Computed values

[r²SCAN] Zr4ZnSnC2 (No. 187): resistivity times mean free path along worst axis = 76.6 ×10⁻¹⁶ Ω m²